Calculated properties

Crystal & Space group & Case & Method & Result \\
\hline
chalcopyrite SnBeAs₂ & I4̄2d, #122 & uniaxial strain ε = +0.5% along [110] & PBE0@PBE & theoretical band gap 1.79 eV \\
AlB₇N₈ & Cm, #8 & +1% isotropic strain within the (001) plane & PBE & cell parameter a 11.65 Å; unit-cell edge length b 2.655 Å; cell parameter along the c axis 8.766 Å; crystal density 3.375 g/cm^3; average nearest-neighbor distance 1.582 Å; shortest Al–neighbor distance in the first coordination shell 1.781 Å \\
PtNiS₂ & P3̄m1, #164 & - & PBEsol & V/N 14.5 Å³/atom \\
TaScSr₂O₆ & P4/mmm, #123 & - & r²SCAN & V/N 13.4 Å³/atom \\
MgZnO2 & Pm & +2% biaxial strain in the (010) plane & PBEsol & maximum first-shell Zn–neighbour separation r_max 2.014 Å; lattice strain perpendicular to the (010) planes -1.978 % \\
LuVMn6O12 & C2/m & - & PBE+U & largest on-site spin moment 3.990 μ_B \\
Ti₂SrBaO₆ & Amm2, #38 & with the lattice vectors of BaSrZr₂O₆ & PBEsol & average nearest-neighbor distance 2.041 Å; mean Ti-site bond distance (CN = 6) 2.092 Å \\
ScCuPCl & R3m, #160 & with the lattice vectors of CuScAsCl & PBE+D3(BJ) & magnetic moment per atom 0.11 μ_B/atom \\